- intermetallic Nb3V3RhGa (R3): MGGAC N(E) within ~0.2 eV of EF 1.050 states/eV per atom
- intermetallic Zr3Cr2Cu (Cmmm): r²SCAN total magnetic moment per atom 0.76 Bohr magnetons per atom
- AsIr2S2Sb (P21), sheared by +4.5% between the [100] and [010] axes: GGA-PBEsol energy difference ΔE with respect to the unstrained lattice 9.432 meV/atom, shearing stress (τ) 3.889 GPa
- intermetallic Cr8Co6PdPt (P2/m): SevenNet-l3i5 (machine-learned potential) (remark: doubtful: it relaxed to a cell whose proportions differ from the given one's by over 8%) volume 12.3 Å^3/atom